Calculated properties

DFT (PBE) predicts that a Li_Cd center in cadmium aluminate (I4₁/amd) (substitution level 1/4) has an a-axis lattice constant of 5.931 Å, a c of 8.395 Å, a mean dopant–neighbour distance over the 4 closest atoms of 2.017 Å and a volume change per atom of -3.027 %.